Calculated properties

- KCdFeF6 in Imma: PBE+U formation energy per atom -2.7 eV per atom